When ScPt5 [C2/m] is calculated with r2SCAN meta-GGA, the DOS at the Fermi level is 0.83 per eV per atom.
We ran r2SCAN meta-GGA on SrNi₂ [C2/m] and found that its DOS at the Fermi level is 0.68 per eV per atom.
We ran r2SCAN meta-GGA on HfPd₅Au₆ [Immm] and found that its DOS at the Fermi level is 0.38 per eV per atom.
We ran r2SCAN meta-GGA on ZrTi₄Cu [P4/mmm] and found that its DOS at the Fermi level is 0.87 per eV per atom.
When Sr₂RhIr₃Sb₄ [P-4m2] is calculated with r2SCAN meta-GGA, the DOS at the Fermi level is 0.42 per eV per atom.
When Eu₅Rh₂ [C2/c] is calculated with r2SCAN meta-GGA, the DOS at the Fermi level is 0.87 per eV per atom.
We ran r2SCAN meta-GGA on ScAgAuAl [F-43m] and found that its DOS at the Fermi level is 0.37 per eV per atom.
When Ba₄SbP₂ [I-42d] is calculated with r²SCAN+rVV10, the DOS at the Fermi level is 1.00 per eV per atom.